Calculated properties

crystal & functional & remark & H(products) − H(reactants) at 298 K [kJ mol⁻¹] \\
\hline
oxidative addition reaction Rh(CH₂CHCH₂)(CO) + NH₃ → RhH(CH₂CHCH₂)(NH₂)(CO) in the gas phase & r²SCAN-D4//ωB97X-D3(BJ) & the same calculation in ωB97M-V missed its lab check on transition metals' reaction enthalpies & -19.8 \\